Calculated properties

VCd3 intermetallic in Pm-3m, -1% [110] uniaxial strain | PBEsol+SOC (remark: not the ground state) | density of states N(E) averaged over approximately EF ± 0.2 eV: 0.878 states/eV per atom | largest on-site spin moment: 2.397 μ_B | max. abs. orbital moment on a single atom: 0.084 μ_B
C2H6Br5SeTa in Cmc21 | r2SCAN+D3(BJ) | volume: 19.8 A^3/atom
tin telluride (Sn2Te3) in P1, (001) plane strained biaxially by -0.5% | DFT-HSE06 | length of lattice vector a: 6.473 angstrom | unit cell dimension b: 6.561 angstrom | c: 9.444 angstrom | mass density: 6.177 g/cm³ | mean NN distance: 2.878 angstrom | minimum first-shell distance around Sn: 2.925 angstrom
RbGaBr6 in P1 | WC (remark: doubtful: it includes the strain energy of another functional's geometry) | formation energy per atom: -1.04 eV atom⁻¹
Pb6S2SeTe3 in C2/m, (001) plane strained biaxially by +1.5% | LAK | volume: 33.9 A^3/atom
SrCuSBr in P4/nmm | PET-MAD-S 1.6+D3(BJ) (machine-learned potential) | volume: 22.7 A^3/atom
TiCuAl2 in P4/mmm | DFT (LDA) | density of states N(E) averaged over approximately EF ± 0.2 eV: 0.537 states/eV per atom | mean Fermi velocity ⟨vF⟩: 4.152 10⁵ m/s
Ag9Li intermetallic in Pmmm | DFT-r2SCAN (remark: doubtful: the k-mesh, or the interpolation on it, may be too coarse) | length of lattice vector a: 2.923 angstrom | unit cell dimension b: 4.000 angstrom | c: 14.59 angstrom
La2Pd2Au3 intermetallic in C2/m, (010) plane strained biaxially by +1.5% | DFT-PBEsol | density of states N(E) averaged over approximately EF ± 0.2 eV: 0.445 states/eV per atom | E(ε) − E(0): 2.786 meV per atom | mean in-plane stress σ∥ (positive = tensile): 1.409 GPa
Fe2AuPdNi4 intermetallic in P4/mmm | DFT-PBEsol | lowest Γ-point phonon frequency excluding acoustic modes (imaginary reported as negative): 111.2 cm^-1
YbPt intermetallic in Pm-3m, (111) plane strained biaxially by -1.2% | AM05 (remark: doubtful: the average over energy may be far from the value at the Fermi level itself, and can even change the other way) | density of states N(E) averaged over approximately EF ± 0.2 eV: 9.395 states/eV per atom
Hf2Mn2N in Cmmm, on the lattice of Hf2Ti2N | optB86b-vdW | net magnetic moment μ: 1.03 μB/atom
potassium sodium niobium oxide (K3NaNb4O12) in Im-3m, (111) plane strained biaxially by -1.2% | M11 | theoretical E_gap: 8.30 eV
K2Cs4SbP in P-6m2 | PET-MAD-S 1.6 (machine-learned potential) | bulk elastic modulus: 12 GPa
C8H12S4 in P-1 | HSE06+D3 (remark: doubtful: two programs disagree under rVV10) | unit cell dimension b: 6.796 angstrom
Nb6GaCo in Pm-3 | SCAN | density of states N(E) averaged over approximately EF ± 0.2 eV: 0.954 states/eV per atom | near-EF spin polarization: 32.35 % | largest on-site spin moment: 1.309 μ_B